| formula | case | theory | remark | areal density of contacts between zirconium in the film and platinum in the electrode [per nm²] | minimum distance between Zr in the film and Pt in the electrode [Å] | average length of interfacial contacts between Zr atoms of the film and Pt atoms of the electrode [Å] |
|---|---|---|---|---|---|---|
| ferroelectric o-phase (Pca21) Hf0.5Zr0.5O2 (001) layer between two grounded Pt (111) contacts | 8 cation planes thick, ordered alloy, fcc Pt strained to fit the film, abrupt single-domain model, polarization counted from cubic fluorite, at the interface that the polarization points toward | r2SCAN+rVV10 | not checked against measurements; the electrode is strained by up to 5.7%; an electrode reconstructed | 15.1 | 2.97 | 3.01 |